{"compound": "Al(C2H5)2I adsorbate on the Al/Sc-terminated Al3Sc(111) facet", "method": "RPBE//rev-vdW-DF2", "remark": "the same calculation in rev-vdW-DF2 missed its lab check; an adsorbate has partly split; some starts fell apart, so it may be short-lived", "energy of adsorption (negative = exothermic) [eV]": -0.68, "formation energy (reference phases: Al(s), CH4(g), HI(g), H2(g)) [eV]": 1.55}
{"compound": "BH2Cl adsorbed on Cu(111)", "method": "r2SCAN+rVV10//rev-vdW-DF2", "remark": "the same calculation in rev-vdW-DF2 missed its lab check", "energy of adsorption (negative = exothermic) [eV]": -1.39, "reaction energy to form it from the gases BH3, HCl and H2 [eV]": -2.33}
{"compound": "trifluoroacetylacetone (enol) adsorbed on Si0.5Ge0.5(100)-(2×1), with one H on each dimer atom", "system": "coverage 0.82 per nm², intact", "method": "rev-vdW-DF2//r2SCAN+rVV10", "remark": "not checked against measurements; one random arrangement of the alloy; at best metastable, as a reacted form is lower in r2SCAN+rVV10", "adsorption energy, defined as E(adsorbate/surface) − E(surface) − E(free adsorbate) [eV]": -0.34}
{"compound": "trimethyl gallium adsorbed on the bare (110) facet of In0.5Ga0.5As", "system": "coverage 0.69 per nm², intact", "method": "rev-vdW-DF2//r2SCAN+rVV10", "remark": "the same calculation in r2SCAN+rVV10 missed its lab check; the alloy is an ordered stand-in; at best metastable, as a reacted form is lower in r2SCAN+rVV10", "adsorption energy, defined as E(adsorbate/surface) − E(surface) − E(free adsorbate) [eV]": -0.81}